* NaAg3Li4S4 (space group P-43m): HSE calculated largest energy gap near the Fermi level 2.135 eV, calculated ε(lowest unoccupied) − ε(highest occupied) 2.135 eV
* tetragonal CrRuCuIn (space group P4mm, no. 99), (110) facet, 9.1 Å thick film: GGA-PBEsol (remark: not the ground state; doubtful) total magnetic moment per atom 0.10 Bohr magnetons per atom
* hexagonal molybdenum mononitride (space group P63/mmc, no. 194), (11-20) facet, 7.1 Å thick film: DFT-LDA density of electronic states g(E) within roughly 0.2 eV on either side of the Fermi level 0.597 states/eV per atom
* Sn4SiCGe4 (space group Imm2): GGA-PBE density of electronic states g(E) within roughly 0.4 eV on either side of the Fermi level 0.151 states/eV per atom